First-principles data

When ordered Nd<sub>2</sub>Te<sub>0.5</sub>Se<sub>2.5</sub> (space group I-4) is calculated with r²SCAN+rVV10, the average volume per atom is 27 Å³/atom. We ran r2SCAN on HgZn2BeTe4 (space group P-42m) and found that its shear modulus μ is 24 GPa and its Young's modulus is 61 GPa. When a (112)-oriented surface of RbSn intermetallic (space group I4<sub>1</sub>/acd) is calculated with r2SCAN (remark: perhaps lowered by a distortion), the surface energy per unit area is 0.2 J/m². When a (210)-oriented surface of Ba<sub>4</sub>HfBi<sub>4</sub> intermetallic (space group P-43n) is calculated with r²SCAN+rVV10 (remark: may be polar), the surface energy per unit area is 0.7 J/m².